Calculated properties

At the r²SCAN level, CsP4N7 (Pnma) shows an electron effective mass along c of 0.52 m₀, a conduction-band effective mass along a of 0.96 m₀ and an effective mass of electrons along the crystallographic b axis of 3.4 m₀.
According to r²SCAN, VMnRuAl (P4mm) has a reflectance at a wavelength of 450 nm of 53 %, a reflectance at a wavelength of 550 nm of 55 %, a reflectance at a wavelength of 633 nm of 57 % and a reflectance at a wavelength of 650 nm of 56 %.